Calculated properties

crystal  case  theory  remark  total intrinsic atomic orbital charge on the outer waters [e]
Zr(C2H5NO2)(OH)2(H2O)4²⁺ (aq)  dodecahedral, singlet, ligand bound by 2 carboxyl O, protonated at amine N; ligand, in any protonation state: glycinate  ωB97M-V/SMD//B3LYP-D4 with 12 explicit outer waters  -  0.52
Ni(CH4N2O)(H2O)5²⁺ (aq)  octahedral, triplet, ligand bound by 1 carbonyl O; ligand, in any protonation state: urea  ωB97M-V/SMD//B3LYP-D4 with 12 explicit outer waters  a structure keeps a stray imaginary mode  0.44
[VOF(OH)2] in aqueous solution  tetrahedral configuration, multiplicity 1  ωB97M-V/SMD//B3LYP-D4 with 12 explicit outer waters  a species often fell apart among outer waters  0.22
aqueous [Zr(C2H6O7P2)(H2O)6]²⁺  square antiprismatic, singlet, ligand bound by 2 phosphoryl O, protonated at alcohol O and phosphoryl O ×2; ligand, in any protonation state: 1-hydroxyethane-1,1-diphosphonate  ωB97M-V/SMD//B3LYP-D4 with 12 explicit outer waters  -  0.70
[Mn(C6H4N3)(H2O)5]⁺(aq)  octahedral, sextet, ligand bound by 1 ring N; ligand, in any protonation state: benzotriazole  ωB97M-V/SMD//B3LYP-D4 with 12 explicit outer waters  -  0.20
Hf(SO4)(H2O)7²⁺ (aq)  square antiprismatic, singlet, ligand bound by 1 sulfuryl O; ligand, in any protonation state: sulfate  ωB97M-V/SMD//B3LYP-D4 with 12 explicit outer waters  -  0.79
[CrCl3(H2O)3] in aqueous solution  octahedral structure, 2S + 1 = 4  ωB97M-V/SMD//B3LYP-D4 with 12 explicit outer waters  -  0.35
[Cu(HO2)3(H2O)2]⁻(aq)  square pyramidal, doublet, ligand bound by 3 O, protonated at O ×3; ligand, in any protonation state: peroxide  ωB97M-V/SMD//B3LYP-D4 with 12 explicit outer waters  -  -0.39
[Ni(SO4)(H2O)5] in aqueous solution  octahedral, triplet, ligand bound by 1 sulfuryl O; ligand, in any protonation state: sulfate  ωB97M-V/SMD//B3LYP-D4 with 12 explicit outer waters  -  0.10
[Ti(C10H12N2O8)(H2O)] in aqueous solution  pentagonal bipyramidal, singlet, ligand bound by 2 amine N and 4 carboxyl O; ligand, in any protonation state: ethylenediaminetetraacetate  ωB97M-V/SMD//B3LYP-D4 with 12 explicit outer waters  -  -0.04
[Cu(C2H3N3)(OH)] in aqueous solution  linear, singlet, ligand bound by 1 ring N, protonated at ring N; ligand, in any protonation state: 1,2,4-triazole  ωB97M-V/SMD//B3LYP-D4 with 12 explicit outer waters  -  -0.17
aqueous [MoO2(C2H4NO2)(C2H5NO2)(OH)]  octahedral, singlet, ligand bound by 1 amine N and 2 carboxyl O, protonated at amine N; ligand, in any protonation state: glycinate  ωB97M-V/SMD//B3LYP-D4 with 12 explicit outer waters  -  -0.09
Mn(NH3)5(H2O)²⁺ (aq)  sextet state, octahedral geometry  ωB97M-V/SMD//B3LYP-D4 with 12 explicit outer waters  -  0.22
[Fe(NH3)3(H2O)3]³⁺(aq)  sextet state, octahedral geometry  ωB97M-V/SMD//B3LYP-D4 with 12 explicit outer waters  -  0.62
[ReO3Cl(OH)(H2O)]⁻(aq)  singlet with an octahedral ligand arrangement  ωB97M-V/SMD//B3LYP-D4 with 12 explicit outer waters  a species may have a lower form  -0.16
aqueous [ReO3Cl(H2O)2]  octahedral, singlet  ωB97M-V/SMD//B3LYP-D4 with 12 explicit outer waters  -  0.26
[Sb(H2PO4)(OH)2(H2O)2] in aqueous solution  roughly square pyramidal, singlet, ligand bound by 1 phosphoryl O, protonated at phosphoryl O ×2; ligand, in any protonation state: phosphate  ωB97M-V/SMD//B3LYP-D4 with 12 explicit outer waters  -  0.07
[Cu(SO4)2]³⁻ in aqueous solution  linear, singlet, ligand bound by 2 sulfuryl O; ligand, in any protonation state: sulfate  ωB97M-V/SMD//B3LYP-D4 with 12 explicit outer waters  -  -0.70
[La(HO2)3(H2O)3] in aqueous solution  roughly tricapped trigonal prismatic, singlet, ligand bound by 3 O and 3 OH, protonated at coordinated O ×3; ligand, in any protonation state: peroxide  ωB97M-V/SMD//B3LYP-D4 with 12 explicit outer waters  -  -0.05
Ni(C3H3NS)(H2O)5²⁺ (aq)  octahedral, triplet, ligand bound by 1 ring N; ligand, in any protonation state: thiazole  ωB97M-V/SMD//B3LYP-D4 with 12 explicit outer waters  -  0.50
[NiCl(OH)(H2O)4] in aqueous solution  triplet state, octahedral geometry  ωB97M-V/SMD//B3LYP-D4 with 12 explicit outer waters  -  0.02
[Co(C2F3O2)(H2O)5]⁺(aq)  octahedral, quartet, ligand bound by 1 carboxyl O; ligand, in any protonation state: trifluoroacetate  ωB97M-V/SMD//B3LYP-D4 with 12 explicit outer waters  -  0.28
aqueous [Ir(NH3)(OH)(H2O)4]²⁺  octahedral, singlet  ωB97M-V/SMD//B3LYP-D4 with 12 explicit outer waters  -  0.52
Cu(C2H3N)(H2O)4²⁺ (aq)  square pyramidal, doublet, ligand bound by 1 N; ligand, in any protonation state: acetonitrile  ωB97M-V/SMD//B3LYP-D4 with 12 explicit outer waters  -  0.52
InI(H2O)5²⁺ (aq)  singlet with an octahedral ligand arrangement  ωB97M-V/SMD//B3LYP-D4 with 12 explicit outer waters  -  0.80
Ru(HS)(H2O)5²⁺ (aq)  octahedral, doublet; ligand, in any protonation state: sulfide  ωB97M-V/SMD//B3LYP-D4 with 12 explicit outer waters  -  0.65
[Cu(HO2)(H2O)4]⁺(aq)  square pyramidal, doublet, ligand bound by 1 O, protonated at O; ligand, in any protonation state: peroxide  ωB97M-V/SMD//B3LYP-D4 with 12 explicit outer waters  -  0.37
[Hf(NH3)(OH)4(H2O)] in aqueous solution  singlet with an octahedral ligand arrangement  ωB97M-V/SMD//B3LYP-D4 with 12 explicit outer waters  -  -0.13
aqueous [Sb(HO2)(OH)5]⁻  octahedral, singlet, ligand bound by 1 O, protonated at O; ligand, in any protonation state: peroxide  ωB97M-V/SMD//B3LYP-D4 with 12 explicit outer waters  -  -0.20
[Cu(C5H7O2)(H2O)4]⁺(aq)  octahedral, doublet, ligand bound by 2 carbonyl O; ligand, in any protonation state: acetylacetonate  ωB97M-V/SMD//B3LYP-D4 with 12 explicit outer waters  -  0.23
[Cu(C6H4NO2)(H2O)4]⁺(aq)  octahedral, doublet, ligand bound by 1 carboxyl O and 1 ring N; ligand, in any protonation state: picolinate  ωB97M-V/SMD//B3LYP-D4 with 12 explicit outer waters  -  0.34
aqueous [Bi(C6H5N3)(H2O)7]³⁺  dodecahedral, singlet, ligand bound by 1 ring N, protonated at ring N; ligand, in any protonation state: benzotriazole  ωB97M-V/SMD//B3LYP-D4 with 12 explicit outer waters  -  0.58